Formula & Symmetry & Functional & Result \\
\hline
Pd$_{14}$CuSn & #38 & DFT-r2SCAN & computed band gap 0.00 eV \\
Zr$_2$Ni$_2$InBi & #122 & DFT-r2SCAN & electrons per atom (filled shells, Zr 4d) 3.1; band centre from the valence band top (filled shells, Zr 4d) -1.87 eV; electrons per atom (filled shells, Ni 3d) 8.8; band centre from the valence band top (filled shells, Ni 3d) -1.92 eV; electrons per atom (filled shells, In 5s) 1.2; band centre from the valence band top (filled shells, In 5s) -5.81 eV \\
Ti$_4$Ga$_2$CN & #164 & DFT-r2SCAN & shear modulus 117 GPa; Young's modulus 282 GPa; Poisson ratio 0.20; density 5.59 g/cm³; hydrostatic bulk modulus 159 GPa; universal anisotropy index 0.07 \\
Y2SnSe & R-3m & r2SCAN+rVV10 & permittivity at 633 nm (ε1) 6.3; permittivity at 633 nm (ε2) 13 \\